[PET-OMat-S (machine-learned potential)] AgNiTi4 (space group #123), +2% biaxial strain in the (110) plane: V/N = 16.3 Å³/atom
[DFT-PBEsol] AlCoFeGaHf2Ni2 (space group #25): total magnetic moment per atom = 0.06 μ_B/atom